crystal & case & functional & remark & result \\
\hline
an extra He atom in amorphous Ta4N5 & in one cell, at the highest saddle of the easiest endless path, with nearby atoms Ta 1.88, N 2.10, Ta 2.11, Ta 2.28 Å away, without zero-point energy & r²SCAN & not checked against measurements; for H in metallic glasses such barriers are mostly above the measured ones; a learned potential made the glass & activation energy for permeation per atom, referenced to gaseous He 4.06 eV; diffusion activation energy 3.41 eV \\
an extra S atom in amorphous Ti37Al27C36 & mean over cells, without zero-point energy & r²SCAN & not checked against measurements; a cell of the glass isn't fully settled; the settled glass's own saddles weren't calculated, which makes the barrier unsure; for H in metallic glasses such barriers are mostly above the measured ones; a learned potential made the glass & permeability activation energy EΦ per atom referenced to ³S2(g) 0.02 eV \\